When Sc3InN(100) [Pm-3m] on an As2S3(010) [P2_1/c] substrate is calculated with r2SCAN+rVV10, the shortest distance across is 2.50 Å and the interface dipole is -1.84 eV.
When I4/mcm Ir3Si(101) on Pn-3m SiC2N4(111) is calculated with r2SCAN+rVV10, the shortest distance across is 2.14 Å.
We ran r2SCAN+rVV10 on Ta(100) [Im-3m] on a TaON(11-1) [P2_1/c] substrate and found that its shortest distance across is 2.07 Å and its interface dipole is -0.456 eV.
When Fm-3m LaSe(100) on Fm-3m LaP(100) is calculated with r2SCAN+rVV10, the shortest distance across is 2.91 Å and the interface dipole is -1.13 eV.
When PtGe(011) [Pnma] on a Si2N2O(100) [Cmc2_1] substrate is calculated with r2SCAN+rVV10, the shortest distance across is 1.79 Å.
We ran r2SCAN+rVV10 on WB(001) [I4_1/amd] on a Bi2Al4O9(010) [Pbam] substrate and found that its shortest distance across is 1.91 Å and its interface dipole is 0.805 eV.
We ran r2SCAN+rVV10 on InGaN2(010) [Pmc2_1] [wurtzite (10-10)] on a SiO2(10-10) [P3_221] substrate and found that its shortest distance across is 1.76 Å.
We ran r2SCAN+rVV10 on Fd-3m LiGa(111) on Ibam SiS2(100) and found that its shortest distance across is 2.45 Å and its interface dipole is -0.445 eV.
We ran r2SCAN+rVV10 on HfO2(100) [P4_2/nmc] on a SiO2(10-10) [P3_221] substrate and found that its shortest distance across is 1.64 Å.
We ran r2SCAN+rVV10 on V2AlC(0001) [P6_3/mmc] on a ZrO2(110) [Fm-3m] substrate and found that its shortest distance across is 1.99 Å and its interface dipole is 2.82 eV.
When ZrW2(100) [Fd-3m] on a TiP2S6(100) [Fdd2] substrate is calculated with r2SCAN+rVV10, the shortest distance across is 2.33 Å and the interface dipole is -1.76 eV.
We ran r2SCAN+rVV10 on V3Sn(100) [Pm-3n] on an InI(010) [Cmcm] substrate and found that its shortest distance across is 2.67 Å and its interface dipole is 0.275 eV.
When SrSn(111) [Cmcm] on a Cu3VSe4(110) [P-43m] substrate is calculated with r2SCAN+rVV10, the shortest distance across is 2.52 Å and the interface dipole is -0.308 eV.
We ran r2SCAN+rVV10 on Fm-3m Ag(111) on P43212 ZnP2(001) and found that its shortest distance across is 2.54 Å and its interface dipole is 0.308 eV.
We ran r2SCAN+rVV10 on I4/mcm Ta2Ni(101) on P21/c NdS2(100) and found that its shortest distance across is 2.31 Å and its interface dipole is -0.249 eV.
When V(110) [Im-3m] on a Cs2GeF6(111) [Fm-3m] substrate is calculated with r2SCAN+rVV10, the shortest distance across is 2.18 Å and the interface dipole is 3.62 eV.
When ZnV2O6(001) [C2/m] on a Si(111) [Fd-3m] substrate, fit 3 is calculated with r2SCAN+rVV10, the shortest distance across is 1.64 Å.
We ran r2SCAN+rVV10 on Re(10-10) [P6_3/mmc] on a CuAlO2(01-12) [R-3m] substrate and found that its shortest distance across is 2.09 Å and its interface dipole is 0.843 eV.
We ran r2SCAN+rVV10 on Au(111) [Fm-3m] on an Ag2ZnSiS4(010) [Pc] substrate and found that its shortest distance across is 2.52 Å and its interface dipole is -0.0176 eV.
When I4/mmm Gd2BiO2(103) on R-3m RbDyS2(10-14) is calculated with r2SCAN+rVV10, the shortest distance across is 2.21 Å and the interface dipole is 1.29 eV.
We ran r2SCAN+rVV10 on Al(100) [Fm-3m] on a ZnGa2S4(100) [I-4] substrate and found that its shortest distance across is 2.24 Å and its interface dipole is -1.06 eV.
When As(0001) [R-3m] on a Ni3Sn4(100) [C2/m] substrate, fit 2 is calculated with r2SCAN+rVV10, the shortest distance across is 2.30 Å.
When WSi2(101) [I4/mmm] on a Sr3P2O8(01-15) [R-3m] substrate, fit 2 is calculated with r2SCAN+rVV10, the shortest distance across is 1.82 Å and the interface dipole is 1.78 eV.
We ran r2SCAN+rVV10 on PrHg(100) [Pm-3m] on a Cu2SiS3(010) [Cc] substrate and found that its shortest distance across is 2.78 Å and its interface dipole is -1.15 eV.